Computed values

When α-ZrNI in Pmmn is calculated with PBE+D3(BJ), the lowest q = 0 optical phonon frequency ν_opt (minus sign if imaginary) is 40.03 cm⁻¹.